Calculated properties

- trigonal RuIrCo [P3m1]: PBEsol formation energy per atom 0.09 eV atom⁻¹
- hexagonal MnNiP [P$\bar{6}$2m], biaxially strained by +1.6% in the (0001) plane: PBE length of lattice vector a 5.952 Å, unit cell dimension c 3.399 Å, calculated density 6.908 g/cm3, average nearest-neighbour interatomic distance 2.284 Å, shortest Mn–X distance (X in the first shell) 2.364 Å, longest Mn–neighbour distance in the first coordination sphere 2.686 Å
- cubic ordered Na$_{0.5}$Li$_{0.5}$V$_2$O$_4$ [F$\bar{4}$3m]: AM05 (remark: doubtful: it includes the strain energy of another functional's geometry) formation energy per atom -2.37 eV atom⁻¹
- rhombohedral TiRuO$_3$ [R3c]: PBE calculated bandgap energy 0.41 eV
- hexagonal Ca$_3$Ag$_3$P$_2$Sb [P$\bar{6}$]: PBE calculated density 5.291 g/cm3, average nearest-neighbour interatomic distance 2.822 Å, length of lattice vector a 7.257 Å, unit cell dimension c 4.319 Å, average of the 9 shortest interatomic distances from the Sb site 3.055 Å
- rhombohedral ordered MgSn$_{0.5}$Si$_{0.5}$O$_3$ [R3], uniaxial [0001] strain of +3%: PBE calculated direct band gap 3.679 eV
- tetragonal TaRu$_2$Co [P4/mmm]: PBE V/N 13.9 Å^3/atom
- monoclinic ordered W$_{0.75}$Mo$_{0.25}$Te$_{0.25}$Se$_{1.75}$ [Pm], biaxially strained by -3% in the (001) plane: GFN1-xTB (tight binding) (remark: doubtful: it relaxed to a cell whose proportions differ from the given one's by over 8%) calculated bandgap energy 0.00 eV
- tetragonal perovskite BaTiO$_3$, biaxially strained by -3.6% in the (001) plane: HSE03 calculated bandgap energy 3.12 eV [expt.: BaTiO3 (P4mm): band gap 3.3 eV (n-type)]
- CsNaSn2Cl6 [P4/mmm]: PBEsol formation energy per atom -1.33 eV atom⁻¹
- tetragonal ordered Rb$_{0.5}$Li$_{0.5}$H [P4/mmm]: PBE+SOC lowest optical-branch frequency at the BZ center (negative for an imaginary mode) -539.0 cm^-1
- rhombohedral ordered InP$_{0.5}$Sb$_{0.5}$ [R3m], pressure: 2 GPa: PBE (remark: doubtful) DOS near E$_F$ (about ±0.2 eV) 0.036 states/eV per atom
- Co3Ni4Cu [P4mm], -1% uniaxial strain along [100]: EAM (force field) V/N 11.1 Å^3/atom
- β-NaFeO2-type MgSiN$_2$: PBEsol+D3 calculated bandgap energy 3.99 eV [expt.: band gap 5.6 eV (X-ray emission and absorption)]
- monoclinic Co$_2$SnO$_5$ [C2/c]: r2SCAN maximum local spin moment 2.900 Bohr magnetons
- orthorhombic HfSi$_2$CGe$_2$ [Imm2]: PBE V/N 18.9 Å^3/atom
- tetragonal Ba$_3$HfTi$_2$O$_9$ [P4/mmm]: PBE V/N 13.6 Å^3/atom
- tetragonal ordered Hf$_{0.5}$Zr$_{0.5}$SiO$_4$ [I$\bar{4}$]: GLLB-SC calculated direct band gap 7.640 eV
- trigonal ordered HgS$_{0.25}$Se$_{0.75}$ [P3m1], in the Cd$_4$SSe$_3$ lattice: r2SCAN lowest optical-branch frequency at the BZ center (negative for an imaginary mode) 15.14 cm^-1
- trigonal ordered Cd$_{0.5}$Zn$_{0.5}$Te [P3m1]: GW (G₀W₀@PBE) calculated direct band gap 1.602 eV
- tetragonal VMnZn$_6$ [P4/mmm], biaxially strained by -1.6% in the (001) plane: PBEsol (remark: doubtful) net magnetization 0.19 μB/atom
- trigonal AlBP$_2$ [P$\bar{3}$m1]: PBE+D3(BJ) V/N 14.2 Å^3/atom
- hexagonal HfWN$_2$ [P$\bar{6}$m2]: vdW-DF-cx V/N 10.8 Å^3/atom
- triclinic ordered InGa$_{0.5}$Al$_{1.5}$PN$_2$ [P1], biaxially strained by +2.4% in the (001) plane: PBE electron effective mass m* 0.14 m0
- trigonal Ti$_2$Si$_3$C$_5$ [P3m1], uniaxial [1$\bar{1}$00] strain of +1.6%: PBEsol electron effective mass m* 0.81 m0
- ZnCl$_2$, 2D form: MACE-MPA-0+D3(BJ) (machine-learned potential) in-plane ⟨Y$_{2D}$⟩ 19.65 N/m
- Pb2WReO6 [Fm-3m]: PBEsol net magnetization 0.03 μB/atom
- orthorhombic Li$_3$VO$_4$ [Pnma], uniaxial [001] strain of -1.5%: PET-OMAD-S+D3(BJ) (machine-learned potential) strain energy E$_s$ 0.277 meV per atom, tension-positive uniaxial stress -0.609 GPa
- tetragonal TiO$_2$ [P4$_2$/mnm], in the SnO$_2$ lattice: PBE average nearest-neighbour interatomic distance 2.070 Å, average of the 6 shortest interatomic distances from the Ti site 2.088 Å
- CdI2-type HfSe$_2$: vdW-DF-C09 lowest optical-branch frequency at the BZ center (negative for an imaginary mode) 96.24 cm^-1
- hexagonal TiNb$_2$CN$_2$ [P$\bar{6}$m2]: PBEsol ρλ along the c-axis 12.36 10⁻¹⁶ Ω m²
- ReTe$_2$, 2D form: PBEsol (remark: doubtful) DOS near E$_F$ (about ±0.2 eV) 0.702 states/eV per atom